DFT results

Compound  Space group  Case  Functional  D(E) averaged from about 0.2 eV below to about 0.2 eV above E$_F$ [states/eV per atom]  E$_{strain}$ [meV/atom]  Shear stress component [GPa]
PdCu4Sb  F-43m  +2.25% shear strain between [001] and [110]  BEEF-vdW  0.420  0.736  0.751